With r2SCAN+rVV10, we obtain for WTi7N8 (Fm-3m) a net spin moment of 0.00 Bohr magnetons per atom.